Calculated properties

hybrid DFT (HSE06) predicts that ottemannite Sn$_{2}$S$_{3}$ has a valence-band N$_{v}$*K* at the HSE06 level of 2.4, a HSE06 hole effective mass along the lightest direction of 0.48 m0, a maximum effective mass of holes over all directions with the HSE06 hybrid functional of 2.35 m0, a HSE06 minimum direct VB1–VB2 splitting near the VBM of 0.00 eV, an assured hole Fermi surface complexity factor (HSE06) of 2.4 and an assured hole DOS mass m$_{dh}$ calculated with the HSE06 hybrid functional of 1.48 m0.
hybrid DFT (HSE06) gives ZnAlON (Pmc2$_{1}$) a valence-band N$_{v}$*K* at the HSE06 level of 1.8, a HSE06 hole effective mass along the lightest direction of 0.85 m0, a maximum effective mass of holes over all directions with the HSE06 hybrid functional of 1.49 m0, a HSE06 minimum direct VB1–VB2 splitting near the VBM of 0.21 eV, an assured hole Fermi surface complexity factor (HSE06) of 1.0 and an assured hole DOS mass m$_{dh}$ calculated with the HSE06 hybrid functional of 1.04 m0.
hybrid DFT (HSE06) gives Ag$_{2}$GaBO$_{4}$ (I$\bar{4}$) a valence-band N$_{v}$*K* at the HSE06 level of 3.2, a HSE06 hole effective mass along the lightest direction of 3.24 m0, a maximum effective mass of holes over all directions with the HSE06 hybrid functional of 5.82 m0, a HSE06 minimum direct VB1–VB2 splitting near the VBM of 0.15 eV, an assured hole Fermi surface complexity factor (HSE06) of 3.2 and an assured hole DOS mass m$_{dh}$ calculated with the HSE06 hybrid functional of 6.28 m0.
hybrid DFT (HSE06) predicts that β-Ga2O3 (C2/m) has a valence-band N$_{v}$*K* at the HSE06 level of 3.7, a HSE06 hole effective mass along the lightest direction of 2.13 m0, a maximum effective mass of holes over all directions with the HSE06 hybrid functional of 5.44 m0, a HSE06 minimum direct VB1–VB2 splitting near the VBM of 0.18 eV, an assured hole Fermi surface complexity factor (HSE06) of 2.1 and an assured hole DOS mass m$_{dh}$ calculated with the HSE06 hybrid functional of 4.69 m0.
hybrid DFT (HSE06) gives BeGeAsP (Cc) a valence-band N$_{v}$*K* at the HSE06 level of 1.3, a HSE06 hole effective mass along the lightest direction of 0.17 m0, a maximum effective mass of holes over all directions with the HSE06 hybrid functional of 0.85 m0, a HSE06 minimum direct VB1–VB2 splitting near the VBM of 0.04 eV, an assured hole Fermi surface complexity factor (HSE06) of 1.3 and an assured hole DOS mass m$_{dh}$ calculated with the HSE06 hybrid functional of 0.39 m0.
hybrid DFT (HSE06) predicts that PrRuO3 (Pnma) (remark: without spin-orbit coupling) has a valence-band N$_{v}$*K* at the HSE06 level of 4.2, a HSE06 hole effective mass along the lightest direction of 2.49 m0, a maximum effective mass of holes over all directions with the HSE06 hybrid functional of 10.84 m0, a HSE06 minimum direct VB1–VB2 splitting near the VBM of 0.01 eV, an assured hole Fermi surface complexity factor (HSE06) of 3.6 and an assured hole DOS mass m$_{dh}$ calculated with the HSE06 hybrid functional of 7.03 m0.
hybrid DFT (HSE06) predicts that BaLaCuTe$_{3}$ (Pnma) has a valence-band N$_{v}$*K* at the HSE06 level of 1.1, a HSE06 hole effective mass along the lightest direction of 0.51 m0, a maximum effective mass of holes over all directions with the HSE06 hybrid functional of 0.77 m0, a HSE06 minimum direct VB1–VB2 splitting near the VBM of 0.01 eV, an assured hole Fermi surface complexity factor (HSE06) of 1.1 and an assured hole DOS mass m$_{dh}$ calculated with the HSE06 hybrid functional of 0.67 m0.
hybrid DFT (HSE06) gives SrZn$_{2}$As$_{2}$ (P$\bar{3}$m1) a valence-band N$_{v}$*K* at the HSE06 level of 0.9, a HSE06 hole effective mass along the lightest direction of 0.26 m0, a maximum effective mass of holes over all directions with the HSE06 hybrid functional of 0.59 m0, a HSE06 minimum direct VB1–VB2 splitting near the VBM of 0.08 eV, an assured hole Fermi surface complexity factor (HSE06) of 0.9 and an assured hole DOS mass m$_{dh}$ calculated with the HSE06 hybrid functional of 0.29 m0.
hybrid DFT (HSE06) predicts that AgCd$_{2}$GaO$_{4}$ (I$\bar{4}$2m) has a valence-band N$_{v}$*K* at the HSE06 level of 4.0, a HSE06 hole effective mass along the lightest direction of 2.07 m0, a maximum effective mass of holes over all directions with the HSE06 hybrid functional of 28.01 m0, a HSE06 minimum direct VB1–VB2 splitting near the VBM of 0.69 eV, an assured hole Fermi surface complexity factor (HSE06) of 4.0 and an assured hole DOS mass m$_{dh}$ calculated with the HSE06 hybrid functional of 6.32 m0.
hybrid DFT (HSE06) gives AlSiP (R3m) a valence-band N$_{v}$*K* at the HSE06 level of 1.3, a HSE06 hole effective mass along the lightest direction of 0.47 m0, a maximum effective mass of holes over all directions with the HSE06 hybrid functional of 1.73 m0, a HSE06 minimum direct VB1–VB2 splitting near the VBM of 0.04 eV, an assured hole Fermi surface complexity factor (HSE06) of 1.3 and an assured hole DOS mass m$_{dh}$ calculated with the HSE06 hybrid functional of 0.72 m0.
hybrid DFT (HSE06) predicts that 10H-ZnS (P63mc) has a valence-band N$_{v}$*K* at the HSE06 level of 1.2, a HSE06 hole effective mass along the lightest direction of 1.21 m0, a maximum effective mass of holes over all directions with the HSE06 hybrid functional of 1.33 m0, a HSE06 minimum direct VB1–VB2 splitting near the VBM of 0.00 eV, an assured hole Fermi surface complexity factor (HSE06) of 1.2 and an assured hole DOS mass m$_{dh}$ calculated with the HSE06 hybrid functional of 1.40 m0.
hybrid DFT (HSE06) gives GaSiTe (R$\bar{3}$m) a valence-band N$_{v}$*K* at the HSE06 level of 1.4, a HSE06 hole effective mass along the lightest direction of 0.13 m0, a maximum effective mass of holes over all directions with the HSE06 hybrid functional of 0.63 m0, a HSE06 minimum direct VB1–VB2 splitting near the VBM of 0.54 eV, an assured hole Fermi surface complexity factor (HSE06) of 1.4 and an assured hole DOS mass m$_{dh}$ calculated with the HSE06 hybrid functional of 0.34 m0.
hybrid DFT (HSE06) predicts that AgGa$_{3}$P$_{2}$Se$_{2}$ (P$\bar{4}$m2) has a valence-band N$_{v}$*K* at the HSE06 level of 1.1, a HSE06 hole effective mass along the lightest direction of 0.68 m0, a maximum effective mass of holes over all directions with the HSE06 hybrid functional of 0.99 m0, a HSE06 minimum direct VB1–VB2 splitting near the VBM of 0.05 eV, an assured hole Fermi surface complexity factor (HSE06) of 1.1 and an assured hole DOS mass m$_{dh}$ calculated with the HSE06 hybrid functional of 0.80 m0.
hybrid DFT (HSE06) predicts that ordered Sb$_{2}$Se$_{0.75}$S$_{2.25}$ (P$\bar{1}$) has a valence-band N$_{v}$*K* at the HSE06 level of 2.5, a HSE06 hole effective mass along the lightest direction of 0.71 m0, a maximum effective mass of holes over all directions with the HSE06 hybrid functional of 2.73 m0, a HSE06 minimum direct VB1–VB2 splitting near the VBM of 0.03 eV, an assured hole Fermi surface complexity factor (HSE06) of 2.1 and an assured hole DOS mass m$_{dh}$ calculated with the HSE06 hybrid functional of 1.59 m0.
hybrid DFT (HSE06) predicts that ZnAlSbTe (R3m) has a valence-band N$_{v}$*K* at the HSE06 level of 1.1, a HSE06 hole effective mass along the lightest direction of 0.30 m0, a maximum effective mass of holes over all directions with the HSE06 hybrid functional of 0.81 m0, a HSE06 minimum direct VB1–VB2 splitting near the VBM of 0.06 eV, an assured hole Fermi surface complexity factor (HSE06) of 1.1 and an assured hole DOS mass m$_{dh}$ calculated with the HSE06 hybrid functional of 0.40 m0.
hybrid DFT (HSE06) gives Zn$_{3}$BeTe$_{4}$ (I$\bar{4}$2m) a valence-band N$_{v}$*K* at the HSE06 level of 1.4, a HSE06 hole effective mass along the lightest direction of 0.44 m0, a maximum effective mass of holes over all directions with the HSE06 hybrid functional of 0.46 m0, a HSE06 minimum direct VB1–VB2 splitting near the VBM of 0.02 eV, an assured hole Fermi surface complexity factor (HSE06) of 1.4 and an assured hole DOS mass m$_{dh}$ calculated with the HSE06 hybrid functional of 0.57 m0.